We ran r2SCAN on La4PdAg3 (P4/mmm) and found that its formation energy is -0.39 eV/atom.